First-principles data

At the ωB97M-V/SMD//B3LYP-D4 with no outer waters level, [Sn(OH)$_{2}$(H$_{2}$O)] in water (distorted trigonal pyramidal, singlet) shows an intrinsic atomic orbital charge on Sn of 1.11 e, a mean intrinsic atomic orbital charge per hydroxide ligand of -0.62 e, an intrinsic atomic orbital charge on the water ligand of 0.14 e and an intrinsic atomic orbital charge on the most positive H of 0.431 e.
According to ωB97M-V/SMD//B3LYP-D4 with no outer waters, the aqueous [Sn(HPO$_{4}$)(OH)$_{4}$(H$_{2}$O)]²⁻ ion (octahedral, singlet, ligand bound by 1 phosphoryl O, protonated at phosphoryl O; ligand, in any protonation state: phosphate) has an intrinsic atomic orbital charge on Sn of 1.93 e, an intrinsic atomic orbital charge on the HPO4 ligand of -1.63 e, a mean intrinsic atomic orbital charge per hydroxide ligand of -0.59 e, an intrinsic atomic orbital charge on the water ligand of 0.06 e and an intrinsic atomic orbital charge on the most positive H of 0.421 e.
At the ωB97M-V/SMD//B3LYP-D4 with no outer waters level, [Sn(C$_{3}$H$_{2}$O$_{4}$)(OH)$_{2}$(H$_{2}$O)$_{2}$] in water (octahedral, singlet, ligand bound by 2 carboxyl O; ligand, in any protonation state: malonate) shows an intrinsic atomic orbital charge on Sn of 1.99 e, an intrinsic atomic orbital charge on the malonate ligand of -1.32 e, a mean intrinsic atomic orbital charge per hydroxide ligand of -0.54 e, a mean intrinsic atomic orbital charge per water ligand of 0.21 e and an intrinsic atomic orbital charge on the most positive H of 0.452 e.
At the ωB97M-V/SMD//B3LYP-D4 with no outer waters level, aqueous [SnF3]⁻ (trigonal pyramidal, singlet) shows an intrinsic atomic orbital charge on Sn of 1.19 e and a mean intrinsic atomic orbital charge per F ligand of -0.73 e.
According to ωB97M-V/SMD//B3LYP-D4 with no outer waters, [Sn(NO$_{3}$)(H$_{2}$O)$_{3}$]⁺ in aqueous solution (roughly square pyramidal, singlet, ligand bound by 2 O; ligand, in any protonation state: nitrate) has an intrinsic atomic orbital charge on Sn of 1.25 e, an intrinsic atomic orbital charge on the NO3 ligand of -0.72 e, a mean intrinsic atomic orbital charge per water ligand of 0.16 e and an intrinsic atomic orbital charge on the most positive H of 0.441 e.
According to ωB97M-V/SMD//B3LYP-D4 with no outer waters, the aqueous [SnCl(H$_{2}$O)$_{5}$]³⁺ ion (octahedral structure, 2S + 1 = 1) has an intrinsic atomic orbital charge on Sn of 1.95 e, an intrinsic atomic orbital charge on the Cl ligand of -0.34 e, a mean intrinsic atomic orbital charge per water ligand of 0.28 e and an intrinsic atomic orbital charge on the most positive H of 0.474 e.